- MgHfZrAg(110) (space group P4mm), d_slab = 6.7 Å: HSE06 work function 3.64 eV
- PdCoGe (space group P-62m), Mn atom occupying a Co lattice site, 1-in-9 replacement: HSE06 (remark: not the ground state; doubtful: it relaxed to a cell whose proportions differ from the given one's by over 8%) average DOS within approximately ±0.4 eV of the Fermi level 0.250 states/eV per atom, spin polarisation near the Fermi level -1.57 %, cell spin magnetic moment 18.12 μB, largest local magnetic moment (spin contribution) 4.035 μB